| Crystal | Symmetry | System | Method | Remark | Result |
|---|---|---|---|---|---|
| polar orthorhombic (Pca21) HfO2 with Al on 3.12% of the cation sites and V on 3.12% of the cation sites | - | stress-free, one quasi-random Hf30AlVO64 cell | DFT (LDA) | - | average clamped static dielectric constant 24.4; ε<sub>11</sub>^S (static, a = long axis) 22.6; static dielectric tensor component ε<sub>22</sub> at constant strain 25.8; static dielectric tensor component ε<sub>33</sub> at fixed strain, with 3 along the polar axis c 24.7 |
| gas-phase reaction Ru(acac)2(CO)2 → Ru(acac)2(CO) + CO | - | acac: acetylacetonate | r²SCAN-D4//PBE0-D3(BJ) | the same calculation in ωB97M-V missed its lab check | reaction enthalpy at 298 K 198.1 kJ/mol |
| 4H-silicon carbide | P6<sub>3</sub>mc | N–O defect pair (N<sub>C</sub>–O<sub>C</sub>), 4H polytype, charge 0, spin 1/2, on the hexagonal site of C and the quasi-cubic site of C, about Cs symmetry, nucleus: O with 2 Si at 1.66 Å, part of the defect, 2.4 Å from the atom with the most spin | DD-PBE0 on HSE06 geometries | this charge is never the stable one | ¹⁷O Fermi contact term -57.1 MHz; ¹⁷O anisotropic HFCC A<sub>aniso</sub> (A∥ = A<sub>iso</sub> + 2A_aniso) -11.8 MHz; oxygen-17 quadrupole coupling constant (QCC) -5.38 MHz; N↑ − N↓ in the atom's Voronoi cell 0.085 electrons |
| monoclinic ZrO<sub>2</sub>, space group P21/c, doped with magnesium (3.12% of cation sites) and containing 1.56% compensating oxygen vacancies | - | epitaxial constraint: polar phase (001), biaxial strain -2%, orientation of lowest energy for this phase, 1 SQS, Zr<sub>31</sub>MgO<sub>63</sub> | DFT-PBEsol | not checked against measurements | relative energy (polar Pca2_1 film = 0) -38.3 meV per formula unit |
| beta-silicon nitride | - | As incorporated on the Si sublattice (As<sub>Si</sub>), charge state +1, free-carrier scattering neglected, defect concentration 1 × 10²⁰ cm⁻³ | r²SCAN + T-matrix and Boltzmann transport | this method missed its lab check on dopants that give free carriers; the defect's scattering is probably a little low; this method makes the pure crystal's conductivity far too high | mean phonon-defect scattering rate at 2 THz (force-constant perturbation only) 0.023 ns⁻¹; mean phonon-defect scattering rate at 3 THz (force-constant perturbation only) 0.40 ns⁻¹; mean phonon-defect scattering rate at 4 THz (force-constant perturbation only) 0.42 ns⁻¹; mean phonon-defect scattering rate at 6 THz (force-constant perturbation only) 1.6 ns⁻¹; mean phonon-defect scattering rate at 8 THz (force-constant perturbation only) 11 ns⁻¹; mean phonon-defect scattering rate at 12 THz (force-constant perturbation only) 40 ns⁻¹ |
| dissociation step *CHOH → *CH + *OH on the (0001) facet of Ru | - | - | harmonic transition-state theory on r²SCAN+rVV10//rev-vdW-DF2 | the same calculation in rev-vdW-DF2 missed its lab check on barriers | base-10 logarithm of the forward reaction rate constant in s⁻¹ at 200 °C 9.8; base-10 logarithm of the forward reaction rate constant in s⁻¹ at 300 °C 10.5; base-10 logarithm of the forward reaction rate constant in s⁻¹ at 400 °C 11.0; log10(k<sub>rev</sub>/s⁻¹) at 300 °C, per site at unit coverages -2.5 |
| gas-phase ion-pair formation e⁻ + InMe2(NSi2H6) → InMe2⁺ + NSi2H6⁻ + e⁻ | - | - | B2GP-PLYP-D3(BJ)//ωB97X-D3(BJ) | not checked against measurements | reaction threshold energy from thermochemistry at 0 K 6.66 eV |
| Si<sub>4</sub>O<sub>5</sub>N<sub>2</sub>/Si(001) interface | - | Si atom (bonded to 2 O at 1.64 to 1.65 Å and 2 Si at 2.37 to 2.41 Å; 2.9 Å from the defect's centre; 0.6 Å into the Si from the interface) at interstitial H (charge +1; 1.7 Å into the amorphous Si4O5N2 from the interface) in a stack | HSE06 ΔSCF | atoms' shifts narrowly missed their lab check; one small model of the interface; the frozen core made Si's shifts 12% too large in test molecules | Si 2p core-level shift (CLS) referenced to the same atom in the defect-free cell 0.55 eV |
| Sc interstitial in hydrogenated amorphous silicon carbonitride (a-SiCN:H, 39 at.% H) | - | q = +2 e, Fermi level in mid-gap, arithmetic mean over the global-minimum sites of the cells | DFT-r2SCAN | not checked against measurements; the glass is a bond-switching model; the glass settled further in some cells | E<sub>sol</sub> (ref. bulk Sc) 1.50 eV; E<sub>sol</sub> (ref. free Sc atom) -2.51 eV |
| W substituting for Rh at the Σ3 (112)[1-10] symmetric tilt grain boundary in CsCl-type RhAl | - | one solute atom per 0.87 nm² | RPBE | not checked against measurements | energy of the solute at its most stable segregation site minus that on a substitutional site in bulk RhAl -0.47 eV |
| the gas-phase dissociation Co(MeCp)H⁻ → Co(MeCp)⁻ + H | - | - | ωB97M-V//ωB97X-D3(BJ) | not checked against measurements | dissociation energy (T = 0 K) 3.41 eV |
| Ca/Si co-substituted GaN in the layered hexagonal phase, kept flat, with cation-site fractions of 16.7% and 16.7%, respectively | - | stress-free, Ga<sub>32</sub>Ca<sub>8</sub>Si<sub>8</sub>N<sub>48</sub> SQS supercell, one configuration | HSE06 on r²SCAN+rVV10 geometries | not checked against measurements | E<sub>VBM</sub> − E<sub>VBM</sub>(wurtzite), aligned at the anions 0.23 eV; CBM relative to wurtzite CBM (aligned at the anions) -0.23 eV |
| Si(111) slab with H atoms on the remaining surface sites | - | band of the Si-P stretch of PH2 bonded to Si (mixed with the motion of the slab's own bonds; one mode per cell) at the reacting site after the step PH3(g) → PH2* + H* (at two neighbouring top atoms (bare Si and bare Si)), A<sub>cell</sub> = 1.2 nm² | rev-vdW-DF2 | not checked against measurements; the product may have lower forms | infrared band strength per cell for out-of-plane polarisation 1.6 km/mol |
| oxygen vacancy in TaN(001)/amorphous HfO<sub>2</sub>/TaN(001) capacitor stack with 4.8 nm⁻² of additional oxygen | - | distance to the outermost electrode plane 2.0 Å, interface 2, neighbours: 2 Hf, 1 Ta, sheet density 8.0×10¹³ cm⁻² | DFT-r2SCAN | one site in one model; the defect moves or rebonds away from this site | Bader electron transfer from the defect to the electrode 1.18; distance between the closest Hf and Ta atoms across the vacancy 3.18 Å |
| Pca2_1 Hf<sub>0.5</sub>Zr<sub>0.5</sub>O<sub>2</sub> (001) slab in vacuum (4 cation layers) | - | polarization along c, alternating Hf and Zr planes, 1 F⁻ adsorbed on the positive surface and as many O replaced by F on the negative surface per 26 Å² cell | r²SCAN+rVV10 | not checked against measurements | mean bond length of F bound to 1 cation (at the polarization's positive face) 2.06 Å; mean Bader charge of F bound to 1 cation (at the polarization's positive face) -0.78 e; ⟨d<sub>M</sub>–O⟩ for μ_2-O at the positive polar surface 1.98 Å; average q<sub>Bader</sub> of O bound to 2 cations (P+ face) -1.27 e; ⟨d<sub>M</sub>–O⟩ for μ_4-O at the positive polar surface 2.18 Å; average q<sub>Bader</sub> of O bound to 4 cations (P+ face) -1.35 e |
| rock salt ZnO with Cd on 4.17% of the cation sites | - | stress-free, one quasi-random Zn46Cd2O48 cell | r²SCAN+rVV10 | - | volume per cation site 19.53 Å³ |
| aqueous cleavage of the B-O bond of [B(OH)F2-OSiH3]⁻ (a cluster model of borosilicate glass) by F⁻ | - | 3 additional explicit water molecules, 1 M etchant, dissociative pathway | ωB97M-V/SMD//B3LYP-D4 | this method missed its lab check; no saddle was found, so a constrained structure stands in for it; in ωB97M-V/SMD it lies below a neighboring minimum, so is no barrier from that side; continuum solvation is poor at so high a charge | Gibbs energy of the first transition state relative to the separated reactants (B-O breaks, 25 °C) 124.8 kJ/mol; Gibbs free energy of TS2 (B–F bond formation) relative to the separated reactants at 25 °C 124.6 kJ/mol |
| gas-phase dissociative electron attachment e⁻ + Ir(C5Me5)(CO)2 → Ir(CO)2 + C5Me5⁻ | - | - | ωB97M-V//ωB97X-D3(BJ) | not checked against measurements | reaction threshold energy from thermochemistry at 0 K 2.80 eV |
| the reaction Co(EtCp)* + O* → Co(cyclo[C(CHCH3)CHCHCHCH])* + OH* on Co(0001) | - | - | rev-vdW-DF2 | this method missed its lab check | barrier height from the separately adsorbed reactants 1.06 eV |
| amorphous multicomponent oxide with In, Ga and Zn cations in a mole ratio of 5:1:6 | - | Zn atom (neighbours O at 1.89, 1.91, 1.96 and 2.13 Å; nearest metal Zn at 2.74 Å; 2.26 Å from the defect) at interstitial H (charge +1; as a hydroxyl; nearest metals Zn at 2.2 Å, Zn at 2.3 Å, Zn at 2.4 Å, In at 2.8 Å and In at 2.9 Å) | LAK on r²SCAN geometries | such values missed their lab check; a learned potential made the glass | nuclear quadrupole coupling constant C_Q of ⁶⁷Zn 28.5 MHz; EFG tensor asymmetry 0.71 |
| dissociation of adsorbed CH<sub>3</sub>O into adsorbed CH<sub>3</sub> and O on the Ni/Si-terminated NiSi(111) surface | - | - | rev-vdW-DF2 | this method missed its lab check | barrier height from the adsorbed reactant to the transition state 1.57 eV |
| ionization of [WO(C<sub>6</sub>H<sub>4</sub>O<sub>2</sub>)(OH)<sub>2</sub>(H<sub>2</sub>O)] in water to its conjugate base [WO<sub>2</sub>(C<sub>6</sub>H<sub>4</sub>O<sub>2</sub>)(OH)(H<sub>2</sub>O)]⁻ and H⁺ | - | ligand, in any protonation state: catecholate | ωB97M-V/SMD//B3LYP-D4 with 12 explicit outer waters plus a DLPNO-CCSD(T) correction found without them | the same calculation in ωB97M-V/SMD missed its lab check; the method's mean absolute error on like measurements is 1.9 log units | acid dissociation constant (pKa) at 25 °C -0.3 |
| sapphire (alumina) | - | Hf–H defect pair (Hf<sub>Al</sub>–H<sub>i</sub>), charge 0, C3 symmetry, local vibrational mode: the highest of 2, mainly a stretch of Hf-H | PBEsol at r²SCAN's lattice | - | harmonic frequency 2303 cm^-1 |
| formation of Si(NH<sub>2</sub>)<sub>3</sub>(OS(O)<sub>2</sub>(OH)) and NH<sub>3</sub> from Si(NH<sub>2</sub>)<sub>4</sub> and H<sub>2</sub>SO<sub>4</sub> in water | - | 1 molar in pure water, molecules treated as undissociated, explicit solvent omitted | r²SCAN-D4/SMD//B3LYP-D4 | checked against only a few measurements | ΔG at 25 °C -133.1 kJ/mol |
| β-Ga2O3 | C2/m | Sb on Ga's site, in its lowest form at each charge | DFT-r2SCAN | not checked against measurements | lowest of the three principal elastic dipole components, charge +2, Fermi level pinned to the VBM (positive = lattice dilation) 4.0 eV; middle of the three eigenvalues of the elastic dipole P, charge state q = +2, Fermi level pinned at the VBM, P > 0 for expansion 7.7 eV; largest eigenvalue of the defect force-dipole tensor at charge +2, with the Fermi level at the valence band edge (positive when the defect expands the lattice) 7.9 eV |
| cristobalite-like germanium diselenide | I-42d | Zr incorporated on the Ge sublattice (Zr<sub>Ge</sub>) | r²SCAN+rVV10 | - | minimum Zr–Se interatomic distance in charge state 0 2.56 Å; off-center displacement of Zr (charge state 0) 0.02 Å; minimum Zr–Se interatomic distance in charge state -2 2.58 Å; off-center displacement of Zr (charge state -2) 0.45 Å |
| polar orthorhombic HfO<sub>2</sub> (space group 29) with cation-site Mg at 3.12% and compensating O vacancies on 1.56% of the O sublattice | - | (111) epitaxial film, biaxial strain of +1%, alloy modelled by one Hf<sub>31</sub>MgO<sub>63</sub> SQS, spatially uniform switching by oxygen transit through the metal planes, via Pbcm | r²SCAN+rVV10 | not checked against measurements | ferroelectric switching barrier 166.2 meV per formula unit; ΔE(reversed − initial), same dopant site occupancy -0.6 meV per formula unit; ferroelectric polarization P<sub>s</sub> along c, half of the total reversal 2P_s 68.2 μC/cm2; P<sub>s</sub> (⊥ film plane) 39.3 μC/cm2 |
| gaseous SBr | - | - | PBE0-D3(BJ) | - | magnitude of the dipole moment 0.44 D; HOMO energy, E<sub>HOMO</sub> -6.92 eV; theoretical HOMO–LUMO gap 2.47 eV; zero point energy 2.8 kJ/mol; absolute entropy at 298 K (standard state) 245 J/(mol K); harmonic ν̃ of the most intense IR band 474 cm^-1 |
| amorphous InGaZnO4 | - | O atom (bonded to 2 In and 1 Ga at 1.95 to 2.13 Å), defect-free, quenched sample 8 | LAK on r²SCAN geometries | such values missed their lab check; a learned potential made the glass | nuclear quadrupole coupling constant C_Q of ¹⁷O 2.65 MHz |
| clean W(110) surface | - | C atom (bonded to H and 2 C, and to 2 W of the surface; one of 2 alike) of intact adsorbed thiophene, adsorbed at an areal density of 0.88/nm² | PBEsol ΔSCF on r²SCAN+rVV10 geometries | not checked against measurements; at best metastable, as a reacted form is lower | core-level C 1s binding-energy shift (relative to C bonded to H and 2 C in gaseous thiophene, after adding the adsorbate-free surface's work function) -1.09 eV |
| AlH<sub>2</sub>(acac) surface species on the (111) facet of Rh | - | acac: acetylacetonate | rev-vdW-DF2 | some starts fell apart, so it may be short-lived | nearest-neighbour Al_ads–Rh_surf distance 2.37 Å; nearest-neighbour O_ads–Rh_surf distance 2.08 Å; nearest-neighbour C_ads–Rh_surf distance 2.17 Å; nearest-neighbour H_ads–Rh_surf distance 1.65 Å; maximum C-C bond length within the adsorbate 1.52 Å; longest C–O bond in the adsorbed species 1.42 Å |
| ordered GeSe<sub>0.75</sub>S<sub>0.25</sub> | P-1 | Cl at an interstitial site (Cl<sub>i</sub>), ordered alloy | r²SCAN+rVV10 with HSE06 band edges | a lower state may be missing | trap level E<sub>t</sub> − E<sub>v</sub> (+1/−1) 0.59 eV; trap depth E<sub>c</sub> − E<sub>t</sub> (+1/−1) 0.86 eV |